1. Pt3LiPd in Cm: DFT-PBE (remark: doubtful) N(E) within ~0.4 eV of E_F 1.038 states/eV per atom